DFT results

Within r2SCAN, Cl on Se's site next to a vacancy of Zn in zinc-blende ZnSe (F-43m) (charge -1) (remark: such values missed their lab check, which had only other elements) is found to have a Se 3d binding-energy shift from the defect-free crystal in the initial-state approximation (average of 3 atoms 3.0 Å from the defect center) of -1.07 eV, a Zn 2p binding-energy shift from the defect-free crystal in the initial-state approximation (average of 3 atoms 3.1 Å from the defect center) of -0.09 eV, a Zn 2p binding-energy shift from the defect-free crystal in the initial-state approximation (average of 4 atoms 4.2 Å from the defect center) of -0.50 eV, a Se 3d binding-energy shift from the defect-free crystal in the initial-state approximation (average of 3 atoms 5.0 Å from the defect center) of -0.12 eV and a Zn 2p binding-energy shift from the defect-free crystal in the initial-state approximation (average of 3 atoms 5.0 Å from the defect center) of -0.56 eV.